Computed values

Within harmonic transition-state theory on rev-vdW-DF2, CH₂NH₂* → CH₂NH* + H* on the Al-terminated D0₂₃ ZrAl₃(110) surface (remark: this method missed its lab check on barriers) is found to have a log10 of the forward rate constant in s⁻¹ at 200 °C of 0.2, a log10 of the forward rate constant in s⁻¹ at 300 °C of 2.4, a log10 of the forward rate constant in s⁻¹ at 400 °C of 4.0 and a log10 of the reverse reaction rate per site in s⁻¹ at unit coverages and 300 °C of 3.4. the surface reaction HCOOH* → COOH* + H* over Mo(321) in the presence of 1.8 adsorbed acac groups per nm² (1.67 nm² cell, acac: acetylacetonate) was studied in harmonic transition-state theory on rev-vdW-DF2 (remark: this method missed its lab check on clean surfaces' barriers; the layer has a lower arrangement that the search missed), where its log10 of the forward rate constant in s⁻¹ at 200 °C equals 11.5, its log10 of the forward rate constant in s⁻¹ at 300 °C equals 11.7, its log10 of the forward rate constant in s⁻¹ at 400 °C equals 11.9 and its log10 of the reverse reaction rate per site in s⁻¹ at unit coverages and 300 °C equals 3.4. Within harmonic transition-state theory on r2SCAN+rVV10//rev-vdW-DF2, the reaction AlI3* → AlI2* + I* on Al-terminated γ-TiAl(110) precovered with 4.4 N(CH3)2 per nm² (1.37 nm² cell) (remark: the same calculation in rev-vdW-DF2 missed its lab check on clean surfaces' barriers; the surface itself rearranges; the layer rearranges into a higher form than its reference, and a lower one may exist; the saddle has no imaginary mode on a rigid slab; the slab's lower magnetic state isn't used; may be too fast, as any rise to the separated fragments isn't counted) is found to have a log10 of the forward rate constant in s⁻¹ at 200 °C of 1.4, a log10 of the forward rate constant in s⁻¹ at 300 °C of 3.3 and a log10 of the forward rate constant in s⁻¹ at 400 °C of 4.6. the reaction Rh(EtCp)(chd)* → Rh(cyclo[C(CHCH3)CHCHCHCH])(chd)* + H* on Rh(211) (chd: 1,3-cyclohexadiene) was studied in harmonic transition-state theory on r2SCAN+rVV10//rev-vdW-DF2 (remark: the same calculation in rev-vdW-DF2 missed its lab check on barriers; an adsorbate's ring lies on the surface, and has nearly left its metal; the slab's lower magnetic state isn't used), where its log10 of the forward rate constant in s⁻¹ at 200 °C equals 6.8, its log10 of the forward rate constant in s⁻¹ at 300 °C equals 7.9, its log10 of the forward rate constant in s⁻¹ at 400 °C equals 8.7 and its log10 of the reverse reaction rate per site in s⁻¹ at unit coverages and 300 °C equals -5.5. Within harmonic transition-state theory on rev-vdW-DF2, the reaction TaH2(NH2)Cp2* → TaH(NH2)Cp2* + H* on N-terminated ε-TaN(10-11) (remark: this method missed its lab check on barriers; an H atom lies under the surface at this top, so a lower path may exist) is found to have a log10 of the forward rate constant in s⁻¹ at 200 °C of 4.9, a log10 of the forward rate constant in s⁻¹ at 300 °C of 6.3 and a log10 of the forward rate constant in s⁻¹ at 400 °C of 7.3. Within harmonic transition-state theory on r2SCAN+rVV10//rev-vdW-DF2, dissociation of adsorbed RuCl₂(CO)₃ into RuCl(CO)₃* and Cl* on Al-terminated RuAl(100) bearing 3.7 C₂H₅ per nm² (1.07 nm² cell) (remark: the same calculation in rev-vdW-DF2 missed its lab check on clean surfaces' barriers; the layer rearranges into a higher form than its reference, and a lower one may exist; may be too fast, as any rise to the separated fragments isn't counted) is found to have a log10 of the forward rate constant in s⁻¹ at 200 °C of 5.7, a log10 of the forward rate constant in s⁻¹ at 300 °C of 7.0, a log10 of the forward rate constant in s⁻¹ at 400 °C of 7.8 and a log10(sr) at 300 °C, with sr the reactive sticking coefficient without blocking by the layer of 0.0. Within harmonic transition-state theory on rev-vdW-DF2, SiH₂OC(CH₃)(CHC(CH₃)(O))* → acac* + SiH₂* on Ru(10-11) (acac: acetylacetonate) (remark: this method missed its lab check on barriers; the barrier may be too low, as DFT didn't follow the whole path) is found to have a log10 of the forward rate constant in s⁻¹ at 200 °C of 12.4, a log10 of the forward rate constant in s⁻¹ at 300 °C of 12.6 and a log10 of the forward rate constant in s⁻¹ at 400 °C of 12.7. SiI₂* dissociation to SiI* + I* over the hexagonal MoSi₂(10-11) surface with Si termination was studied in harmonic transition-state theory on rev-vdW-DF2 (remark: this method missed its lab check on barriers; the surface itself rearranges), where its log10 of the forward rate constant in s⁻¹ at 200 °C equals 11.8, its log10 of the forward rate constant in s⁻¹ at 300 °C equals 11.9, its log10 of the forward rate constant in s⁻¹ at 400 °C equals 12.0 and its log10 of the reverse reaction rate per site in s⁻¹ at unit coverages and 300 °C equals 6.6. the reaction Al(N(CH3)2)2(Me-amd)* → Al(N(CH3)2)2* + Me-amd* on Al-terminated Ni2Al3(10-11) (Me-amd: N,N'-dimethylacetamidinate) was studied in harmonic transition-state theory on optB88-vdW//rev-vdW-DF2 (remark: the same calculation in rev-vdW-DF2 missed its lab check on barriers; the barrier may be far too high, as the path may not begin at the reactant's lowest pose; no saddle, as the path falls straight to the products), where its log10 of the forward rate constant in s⁻¹ at 200 °C equals 8.2, its log10 of the forward rate constant in s⁻¹ at 300 °C equals 9.1, its log10 of the forward rate constant in s⁻¹ at 400 °C equals 9.8, its log10 of the reverse reaction rate per site in s⁻¹ at unit coverages and 300 °C equals 5.5 and its log10 of the reaction probability per gas-surface collision at 300 °C equals 0.0. *SiF₃ → *SiF₂ + *F over Pt(111) was studied in harmonic transition-state theory on RPBE//rev-vdW-DF2, where its log10 of the forward rate constant in s⁻¹ at 200 °C equals -6.9, its log10 of the forward rate constant in s⁻¹ at 300 °C equals -3.5, its log10 of the forward rate constant in s⁻¹ at 400 °C equals -1.1 and its log10 of the reverse reaction rate per site in s⁻¹ at unit coverages and 300 °C equals 10.1. the reaction Ni(Me-amd)2* + H* → Ni(Me-amd)* + HMe-amd* on Ni/Si-terminated NiSi(010) (axes b < a < c) (HMe-amd: N,N'-dimethylacetamidine, Me-amd: N,N'-dimethylacetamidinate) was studied in harmonic transition-state theory on RPBE//rev-vdW-DF2 (remark: the surface itself rearranges; may include a sideways shift of the top layer, which this method favours; only an estimate, as no saddle converged), where its log10 of the forward rate constant in s⁻¹ at 200 °C, per site at unit coverages equals 5.1, its log10 of the forward rate constant in s⁻¹ at 300 °C, per site at unit coverages equals 6.6 and its log10 of the forward rate constant in s⁻¹ at 400 °C, per site at unit coverages equals 7.6. Within harmonic transition-state theory on RPBE//rev-vdW-DF2, adsorbed SiF₂N(CH₃)₂ splitting into adsorbed N(CH₃)₂ and SiF₂ on the C54-TiSi₂(131) slab (Si/Ti-terminated, axes a < b < c) is found to have a log10 of the forward rate constant in s⁻¹ at 200 °C of 8.9, a log10 of the forward rate constant in s⁻¹ at 300 °C of 9.7, a log10 of the forward rate constant in s⁻¹ at 400 °C of 10.3 and a log10 of the reverse reaction rate per site in s⁻¹ at unit coverages and 300 °C of 8.0. the reaction SiBrCl2* → SiBrCl* + Cl* on Si-terminated HfSi(210) (axes b < c < a) was studied in harmonic transition-state theory on RPBE//rev-vdW-DF2, where its log10 of the forward rate constant in s⁻¹ at 200 °C equals 11.8, its log10 of the forward rate constant in s⁻¹ at 300 °C equals 12.0, its log10 of the forward rate constant in s⁻¹ at 400 °C equals 12.1 and its log10 of the reverse reaction rate per site in s⁻¹ at unit coverages and 300 °C equals 9.0. the reaction Si2Cl6* → SiCl2SiCl3* + Cl* on Co/Si-terminated CoSi(100) precovered with 3.4 CO per nm² (1.17 nm² cell) was studied in harmonic transition-state theory on rev-vdW-DF2 (remark: this method missed its lab check on clean surfaces' barriers; may be too fast, as any rise to the separated fragments isn't counted), where its log10 of the forward rate constant in s⁻¹ at 200 °C equals 11.6, its log10 of the forward rate constant in s⁻¹ at 300 °C equals 11.8 and its log10 of the forward rate constant in s⁻¹ at 400 °C equals 11.9. Within harmonic transition-state theory on rev-vdW-DF2, the surface reaction CH₃NCH_ads → CH₃N_ads + CH_ads at the Co/Si-terminated (110) surface of CoSi₂ (remark: this method missed its lab check on barriers) is found to have a log10 of the forward rate constant in s⁻¹ at 200 °C of 2.4, a log10 of the forward rate constant in s⁻¹ at 300 °C of 4.2, a log10 of the forward rate constant in s⁻¹ at 400 °C of 5.4 and a log10 of the reverse reaction rate per site in s⁻¹ at unit coverages and 300 °C of -0.6. BH₃* → BH₂* + H* on Ir(111) precovered with 1.9 hfac nm⁻² (1.61 nm² cell, hfac: hexafluoroacetylacetonate) was studied in harmonic transition-state theory on rev-vdW-DF2 (remark: this method missed its lab check on clean surfaces' barriers; no saddle was found on the path), where its log10 of the forward rate constant in s⁻¹ at 200 °C equals 12.5, its log10 of the forward rate constant in s⁻¹ at 300 °C equals 12.9, its log10 of the forward rate constant in s⁻¹ at 400 °C equals 13.1 and its log10 of the reverse reaction rate per site in s⁻¹ at unit coverages and 300 °C equals 12.8. Within harmonic transition-state theory on r2SCAN+rVV10//rev-vdW-DF2, the reaction WH2Cp2* + O* → WH2(Cp)* + cyclo[CH(O)CHCHCHCH]* on W(110) (remark: the same calculation in rev-vdW-DF2 missed its lab check on barriers; an adsorbate's ring lies on the surface, and has nearly left its metal; the saddle is only one stage's, and another may be higher; a lower path, on which other bonds change too, may exist; DFT didn't follow the whole path) is found to have a log10 of the forward rate constant in s⁻¹ at 200 °C, per site at unit coverages of -13.6, a log10 of the forward rate constant in s⁻¹ at 300 °C, per site at unit coverages of -9.1 and a log10 of the forward rate constant in s⁻¹ at 400 °C, per site at unit coverages of -5.9. Within harmonic transition-state theory on optB88-vdW//rev-vdW-DF2, the reaction HI* + O* → OH* + I* on Si/Ti-terminated Ti₅Si₃(0001) (remark: the same calculation in rev-vdW-DF2 missed its lab check on barriers; the program warned about an electronic state; an adsorbed atom has sunk below the surface; the barrier may be far too high, as the path may not begin at the reactant's lowest pose) is found to have a log10 of the forward rate constant in s⁻¹ at 200 °C, per site at unit coverages of 5.1, a log10 of the forward rate constant in s⁻¹ at 300 °C, per site at unit coverages of 6.5 and a log10 of the forward rate constant in s⁻¹ at 400 °C, per site at unit coverages of 7.5. Within harmonic transition-state theory on RPBE//rev-vdW-DF2, Cu(CH₃NC(CH₂)NCH₃)* → Cu* + CH₃NC(CH₂)NCH₃* on the Al/Cu-terminated θ-CuAl₂(101) surface (remark: the saddle has no imaginary mode on a rigid slab) is found to have a log10 of the forward rate constant in s⁻¹ at 200 °C of 7.7, a log10 of the forward rate constant in s⁻¹ at 300 °C of 8.6, a log10 of the forward rate constant in s⁻¹ at 400 °C of 9.3 and a log10 of the reverse reaction rate per site in s⁻¹ at unit coverages and 300 °C of 6.8. Within harmonic transition-state theory on RPBE//rev-vdW-DF2, the reaction Hf(cyclo[CCHCHCHCH])CpCl2* → HfCpCl2* + cyclo[CCHCHCHCH]* on Hf/N-terminated HfN(100) (remark: the saddle is mainly another motion than the bond's breaking) is found to have a log10 of the forward rate constant in s⁻¹ at 200 °C of 3.0, a log10 of the forward rate constant in s⁻¹ at 300 °C of 4.7, a log10 of the forward rate constant in s⁻¹ at 400 °C of 5.9 and a log10 of the reverse reaction rate per site in s⁻¹ at unit coverages and 300 °C of 5.8. Within harmonic transition-state theory on r2SCAN+rVV10//rev-vdW-DF2, the reaction Si3H8* → SiH3SiH2SiH2* + H* on Si-terminated NiSi2(111) precovered with 7.8 CO per nm² (1.15 nm² cell) (remark: the same calculation in rev-vdW-DF2 missed its lab check on clean surfaces' barriers; the surface itself rearranges; the layer rearranges into a lower form than its reference; an adsorbed state may be short-lived; the layer has a lower arrangement that the search missed; counts from the reactant's rearranged layer; the top may be too high, as its layer is in a higher form than the reactant's; the layer is metastable) is found to have a log10 of the forward rate constant in s⁻¹ at 200 °C of 4.1, a log10 of the forward rate constant in s⁻¹ at 300 °C of 5.3 and a log10 of the forward rate constant in s⁻¹ at 400 °C of 6.2. Within harmonic transition-state theory on RPBE//rev-vdW-DF2, the elementary step *SiH₂I → *SiHI + *H over Sc/Si-terminated ScSi(010) (lattice parameters ordered c < a < b) (remark: a bond is so stretched that an adsorbate may be little more than its pieces; the barrier may be far too high, as the path may not begin at the reactant's lowest pose; only an estimate, as no saddle converged; a reactant or product has no intact minimum) is found to have a log10 of the forward rate constant in s⁻¹ at 200 °C of 10.4, a log10 of the forward rate constant in s⁻¹ at 300 °C of 10.9 and a log10 of the forward rate constant in s⁻¹ at 400 °C of 11.2. Within harmonic transition-state theory on rev-vdW-DF2, the dissociation of adsorbed AlH₂(N(CH₃)₃) into adsorbed AlH₂ and adsorbed N(CH₃)₃ on Al-terminated NiAl(100) (remark: this method missed its lab check on barriers; only an estimate, as no saddle converged) is found to have a log10 of the forward rate constant in s⁻¹ at 200 °C of 4.5, a log10 of the forward rate constant in s⁻¹ at 300 °C of 6.0, a log10 of the forward rate constant in s⁻¹ at 400 °C of 7.1 and a log10 of the reverse reaction rate per site in s⁻¹ at unit coverages and 300 °C of 5.9.